* CaFeSbO5 in C2/c, Cd substituting for Fe, 1 in 4: optB88-vdW (remark: doubtful: it includes the strain energy of another functional's geometry) substitution energy E_sub 1.89 eV
* YPdAs in Pnma, (100) surface, 3.5 Å film: r2SCAN+D3(BJ)-ATM (remark: doubtful: the gap is so narrow that the bands may be crossed or inverted) calculated VBM–CBM gap 0.10 eV
* TiTa2W2Mo4 in C2/m, (100) surface, 19.2 Å film: HSE06 electronic DOS in a window of about ±0.2 eV centered on the Fermi energy 0.514 states/eV per atom
* magnesium orthovanadate in No. 166: r2SCAN mean atomic volume 10.9 Å^3/atom
* platinum (10-10) surface in No. 194, film thickness 9.5 Å: PET-MAD-S 1.6 (machine-learned potential) surface energy per unit area 1.36 J/m^2 [lab value: Pt (Fm-3m): mean surface energy = 2.28 J/m² (solid at melting point)]
* SrSbAsO6 (11-20) surface in No. 149, film thickness 5.1 Å: PBEsol+D3(BJ) (remark: doubtful: it includes the strain energy of another functional's geometry) surface energy per unit area 1.17 J/m^2
* BaScIrO6 in P312, neutral Ir interstitial, 27-atom cell, from the pure elements: r2SCAN (remark: doubtful) formation energy -1.80 eV
* HfMn2Pt9 in P4/mmm, Ag substituting for Pt (site 4 of 4), 5.56% Ag: PBEsol electronic DOS in a window of about ±0.4 eV centered on the Fermi energy 0.649 states/eV per atom, near-EF spin polarization 34.22 %, total magnetic moment per cell 16.93 μB, largest on-site spin moment 3.838 μB
* Hf3S5Te in No. 146: rev-vdW-DF2 calculated VBM–CBM gap 0.62 eV
* BiAs2SbSe2Te4 in No. 6: r2SCAN+D3(BJ) E_f -0.09 eV/atom
* Nb2SnPb3 in No. 43: r2SCAN polycrystalline shear wave velocity 2.007 km s⁻¹, Debye temperature from elastic wave velocities 231.7 K
* Sc2ZrCoCu2Al3 in Amm2: PBEsol+DMFT maximum long-time d-shell magnetic moment in the paramagnetic phase 0.173 μB, largest unscreened (instantaneous) d-shell local moment 1.399 μB, quasi-particle mass in units of the bare band mass 1.070
* L12 MnPt3 in Pm-3m, Nb substituting for Pt, 1 in 24: r2SCAN unit cell dimension a 3.919 Å, average distance from the dopant site to its 12 nearest neighbors 2.769 Å, relative change in volume per atom 0.899 %
* YCu2O4 in No. 88, point defect Lu_Y, 1 in every 4 substituted: r2SCAN substitution energy E_sub 0.18 eV
* Zr4TiNbN6 in No. 156: PBEsol electronic DOS in a window of about ±0.4 eV centered on the Fermi energy 0.373 states/eV per atom
* LaPtI, sheet: r2SCAN+D3(BJ) IP 5.36 eV
* Ba2CoAgN in No. 123, point defect B_N, 1 in every 6 substituted: MACE-MPA-0 (machine-learned potential) substitution energy E_sub 2.19 eV
* Sr3InAlSi2 (010) surface in No. 44, film thickness 7.2 Å: LDA (remark: doubtful: it includes the strain energy of another functional's geometry) surface energy per unit area 1.05 J/m^2
* CdZn4Se2Te3 in No. 8, neutral point defect V_Zn (site 3 of 4), calculated in a cell of 30 atoms: PBEsol average displacement of first-nearest-neighbor atoms away from the defect site -0.225 Å, maximum atomic displacement in the host lattice 0.248 Å
* LaPt4Ga6 in No. 187: LDA (remark: doubtful: it includes the strain energy of another functional's geometry) E_f -0.79 eV/atom
* La2Ni in No. 12: PBEsol electronic DOS in a window of about ±0.2 eV centered on the Fermi energy 1.204 states/eV per atom, GH 15.13 GPa, polycrystalline Young's modulus (Hill) 39.66 GPa, ν (Hill average) 0.310, longitudinal wave velocity of the polycrystalline aggregate 2.766 km s⁻¹, polycrystalline shear wave velocity 1.450 km s⁻¹
* CdZnGe2As4 in No. 82: PET-MAD-S 1.6+D3(BJ) (machine-learned potential) single-crystal elastic constant C44 43.40 GPa, ν (Hill average) 0.287, longitudinal wave velocity of the polycrystalline aggregate 4.446 km s⁻¹, polycrystalline shear wave velocity 2.431 km s⁻¹, Debye temperature from elastic wave velocities 281.7 K
* NbS in P3m1, Mo substituting for Nb, 1 in 18: PBEsol substitution energy E_sub 1.32 eV
* ZrCuSn (11-20) surface in No. 186, film thickness 8.8 Å: SOGGA (remark: doubtful: it includes the strain energy of another functional's geometry) surface energy per unit area 1.70 J/m^2